We ran PBEsol on Hf2NbFe4Ge4 (Immm) and found that its E_form is -0.45 eV/atom.
We ran HSE06 on Al5GaSb5As (P1) and found that its E_form is -0.33 eV/atom.
We ran PBEsol on the calcium tin zinc oxide CaSnZn2O4 (P2/m, no. 10) and found that its E_form is -1.57 eV/atom.
When BaPAs (P21/m, no. 11) is calculated with PBEsol, the E_form is -0.75 eV/atom.
When ScRuZn5 (P4/mmm) is calculated with HSE06, the E_form is -0.14 eV/atom.
We ran vdW-DF-C09 on Ga6P2BiSb3 (P3m1, no. 156) and found that its E_form is -0.08 eV/atom.
When SrRhO6Br (P312) is calculated with TPSS (remark: doubtful: it includes the strain energy of another functional's geometry), the E_form is -0.76 eV/atom.
When ZrTa2C (Cmmm) is calculated with SG4, the E_form is -0.45 eV/atom.
We ran AM05 on the chromium platinum cobalt phosphide CrPt4CoP (P4/mmm, no. 123) (remark: doubtful: it includes the strain energy of another functional's geometry) and found that its E_form is -0.25 eV/atom.
We ran LDA on C8H18N2Se4 (C2/m, no. 12) (remark: doubtful: it includes the strain energy of another functional's geometry) and found that its E_form is -0.13 eV/atom.
We ran LDA on Sr3V2O8 (R-3m) (remark: doubtful: it includes the strain energy of another functional's geometry) and found that its E_form is -3.28 eV/atom.
In the lab, SnO2 (tetragonal, P42/mnm) shows a formation enthalpy of -580.7 kJ/mol, or -2.006 eV/atom (298 K). We ran TM on fluorite-type SnO2 (Fm-3m) (remark: doubtful: it includes the strain energy of another functional's geometry) and found that its E_form is -1.65 eV/atom.